First-principles data

ωB97M-V/SMD//B3LYP-D4 run on aqueous cleavage of the Si-C bond of SiF-CH2 at a corner of the cage Si4(CH2)6, whose other corners bear H (a cluster model of SiC) by HF, 3 additional explicit H₂O, etchant at 1 mol L⁻¹, associative reaction path (remark: this method missed its lab check) finished: reactant complex (RC) electronic energy relative to infinitely separated reactants = -23.0 kJ mol⁻¹, E_elec rel. to isolated reactants (INT, adduct) = 74.0 kJ mol⁻¹, ΔE‡_elec (separated reactants → TS2, Si–C bond rupture, 2 × H transfer) = 127.8 kJ mol⁻¹, product complex (PC) electronic energy relative to infinitely separated reactants = -104.9 kJ mol⁻¹
ωB97M-V/SMD//B3LYP-D4 run on aqueous cleavage of the Si-O bond of Si(CH3)3-OSi(OH)3 (a cluster model of a silylated oxide or low-k film) by water (helped by NH4⁺), direct mechanism with no adduct intermediate, 3 additional explicit waters, etchant concentration 1 mol/L (remark: this method missed its lab check) finished: reactant complex (RC) electronic energy relative to infinitely separated reactants = -55.7 kJ mol⁻¹, electronic energy of the transition state relative to the separated reactants (Si-O forms, Si-O breaks and 2 H transfers) = 72.7 kJ/mol, product complex (PC) electronic energy relative to infinitely separated reactants = -32.8 kJ mol⁻¹